First-principles data

formula; space group; case; functional; remark; result; experimental value
In2AlP2Sb; Imm2; -; PET-MAD-S 1.6 (machine-learned potential); without LO-TO splitting; maximum zone-center phonon frequency (no LO-TO splitting) 367 cm^-1; -
TiVC; P3m1; -; PBEsol; -; "crystallographic density Dx 5.304 g/cc; average nearest-neighbor distance 2.043 Å; lattice parameter along the a axis 2.931 Å; unit-cell parameter c 4.662 Å; average nearest-neighbor distance at the 3-coordinate V site 2.014 Å"; -
Ca2SbVO6; P21/c; -; PBE; -; "crystallographic density Dx 4.797 g/cc; average nearest-neighbor distance 2.082 Å; lattice parameter along the a axis 7.899 Å; cell parameter along the b axis 5.476 Å; unit-cell parameter c 5.583 Å; angle β between the conventional lattice vectors a and c 90.25 °"; -
ordered Ti0.5Zr0.5Ta0.5Nb0.5S4; No. 10; on the lattice of HfZrTaNbS8; PBEsol; -; calculated E_gap 0.00 eV; -
Fe2CoO4; No. 227; +1% biaxial strain in the (001) plane; rigid-ion Morse (force field); -; "elastic strain energy 1.334 meV/atom; average in-plane normal stress (+ tensile, − compressive) 2.034 GPa"; -
AgGaOTe; R3m; at 4 GPa; LDA; -; calculated E_gap 0.00 eV; -
MnFePd3Ni3; Amm2; +0.75% uniaxial strain along [010]; PBE; -; volume 13.2 A^3/atom; -
MnFe3Pd2Pt2; P4mm; -; PBEsol; -; calculated E_gap 0.00 eV; -
SbNbO4; No. 65; -; PBEsol; -; "crystallographic density Dx 5.824 g/cc; average nearest-neighbor distance 2.026 Å; lattice parameter along the a axis 7.013 Å; cell parameter along the b axis 7.126 Å; unit-cell parameter c 3.180 Å; average nearest-neighbor distance at the 6-coordinate Sb site 2.244 Å"; SbNbO4 (stibiocolumbite, Pna21): density 5.728 g/cm³ (calculated from X-ray cell)
Al3Pt2; No. 164; at 4 GPa; PBE; -; density of states N(E) averaged over approximately EF ± 0.2 eV 0.170 states/eV per atom; -
AuCa2As; No. 225; -; PBE; -; calculated E_gap 0.23 eV; -
SnZrPbBaO6; No. 47; -; PBEsol; -; "crystallographic density Dx 7.640 g/cc; average nearest-neighbor distance 2.230 Å; lattice parameter along the a axis 4.159 Å; cell parameter along the b axis 5.818 Å; unit-cell parameter c 5.842 Å; average nearest-neighbor distance at the 6-coordinate Sn site 2.060 Å"; -
ordered BaZr0.5Ti0.5O3; No. 123; -2.4% biaxial strain in the (110) plane; SevenNet-0+D3(BJ) (machine-learned potential); -; volume 13.6 A^3/atom; -
Al2AsSb; P-4m2; -; PBEsol; doubtful; "average electronic part of the relative permittivity 11.30; orientationally averaged refractive index in the long-wavelength limit 3.362"; -
ordered CoGe0.25Si0.75; No. 146; -2.25% biaxial strain in the (0001) plane; PBE; -; "lattice parameter along the a axis 6.193 Å; unit-cell parameter c 7.967 Å; crystallographic density Dx 7.391 g/cc; average nearest-neighbor distance 2.314 Å; distance from silicon to the closest atom in its first coordination shell 2.298 Å; longest Si bond length in the first coordination shell 2.845 Å"; -
ordered Hf0.5Zr0.5Ni3; No. 187; -; MS2; -; volume 12.5 A^3/atom; -